## Si, defect pair of substitutional Sn and a C interstitial defect (Sn_Si–C_i), lowest-energy structure taken separately for each charge
HSE06 results
remark: a charge isn't stable at this strain
E_f(ε) − E_f(0) for charge state q = -1 with E_F at the VBM, biaxial strain ε = -2% in the (001) plane, most favorable orientation: -223 meV
E_f(ε) − E_f(0) for charge state q = -1 with E_F at the VBM, biaxial strain ε = +2% in the (001) plane, most favorable orientation: -654 meV